Computed values

Q: What does GGA-PBEsol give for Zr diffusion along the Σ5 (310)[001] symmetric tilt grain boundary in fcc Cu (remark: the same calculation in r2SCAN missed its lab check; may depend on the cell's width)?
A: The energy barrier for Zr interstitial or interstitialcy migration along [001] is 2.02 eV.